Simulation summary

When a rock-salt lutetium nitride(001) slab (thickness t = 9.5 Å) is calculated with DFT (PBE), the electron affinity is 2.97 eV.